compound & space group & case & theory & result \\
\hline
zinc-blende GaP & No. 216 & magnesium substitutional on gallium & HSE06 hybrid DFT & net spin moment (charge -1) 0 μB \\
Ho4Ba3O9(0001) slab & No. 155 & Ho termination above 3 O & r2SCAN meta-GGA & surface energy 1.41 J/m2 \\